Ag₂ZrSe₃ (space group P1) / DFT-r2SCAN / compression modulus: 46 GPa
NbMo₅ (space group Cmmm) / DFT-r2SCAN / compression modulus: 256 GPa
C28H24N2S2 (space group P-1) / r2SCAN+rVV10 / compression modulus: 12 GPa
Nd₂CoGe₂ (space group C2/m) / DFT-r2SCAN / compression modulus: 70 GPa
Mg₃Pd₂Ga₂ (space group R3̄m) / DFT-r2SCAN / compression modulus: 88 GPa
SrMg₂Ga₆ (space group Immm) / DFT-r2SCAN / compression modulus: 55 GPa
WMo (space group C2/m) / DFT-r2SCAN / compression modulus: 296 GPa
WRhPt (space group Imm2) / DFT-r2SCAN / compression modulus: 312 GPa
Zr2GaN (space group P63/mmc) / DFT-r2SCAN / compression modulus: 156 GPa
Ba₂LaRh₉ (space group R3̄m) / DFT-r2SCAN / compression modulus: 124 GPa
Ni2HfSn (space group P63/mmc) / DFT-r2SCAN / compression modulus: 166 GPa
CrRhTe₄ (space group P2/m) / r2SCAN+rVV10 / compression modulus: 48 GPa
ScV₃Ru₄ (space group P4/mmm) / DFT-r2SCAN / compression modulus: 213 GPa
Rh₂InGe (space group Pmmn) / DFT-r2SCAN / compression modulus: 149 GPa
Sc₃ZrB₈ (space group P6/mmm) / DFT-r2SCAN / compression modulus: 207 GPa
cubic perovskite RbMgF₃ / DFT-r2SCAN / compression modulus: 77 GPa